DFT results

crystal	symmetry	theory	atomic volume [Å³/atom]
WCoP2	P63/mmc, hexagonal	DFT-LDA	12.7